DFT results

[r2SCAN+rVV10] Cs2RaBaBr6 (Fm-3m): net moment = 0.00 μB per atom
[r²SCAN] KTiO(BO₃) (P3, trigonal): net moment = 0.00 μB per atom
[r²SCAN] NiMnS₂ (R3̄m, rhombohedral): net moment = 1.25 μB per atom
[r²SCAN] Sr₂Zn₂As₃ (C2/m, monoclinic): net moment = 0.00 μB per atom
[r2SCAN+rVV10] RbCd₄P₃ (P4/mmm, tetragonal): net moment = 0.00 μB per atom
[HSE06] Ba6Ho3AlO12 (R-3) (remark: 4f moments left out): net moment = 0.00 μB per atom
[r²SCAN] CaFe2O4-type MgAl₂O₄: net moment = 0.00 μB per atom
[r²SCAN] Ra(N₃)₂ (C2/m, monoclinic): net moment = 0.00 μB per atom
[PBE] NaSr₂RuO₆ (P2₁/c, monoclinic): net moment = 0.10 μB per atom
[r2SCAN+D4] ZnCN₂ (I4̄m2, tetragonal): net moment = 0.00 μB per atom
[r²SCAN] Cu3Au-type Ni₃Sn: net moment = 0.00 μB per atom
[r²SCAN] Co₂Si (Pnma, orthorhombic): net moment = 0.51 μB per atom